Simulation summary

compound & space group & system & method & theoretical band gap [eV] \\
\hline
BiSAt & P2_1/m, monoclinic & uniaxially strained by +3% along [100] & HSE06+D3(BJ) & 1.84 \\